{"compound": "Cu2ZnSnO4", "space_group": "Pmm2", "method": "rVV10", "density of states within about 0.4 eV of the Fermi energy [states/eV per atom]": 0.308, "maximum atom-resolved spin moment [μB]": 0.504}
{"compound": "Ca2RhIn3", "space_group": "P63/mmc", "system": "neutral In_i defect, relative to the pure elements, supercell of 36 atoms", "method": "r²SCAN+SOC", "remark": "doubtful: it includes the strain energy of another functional's geometry", "E_form [eV]": 1.68}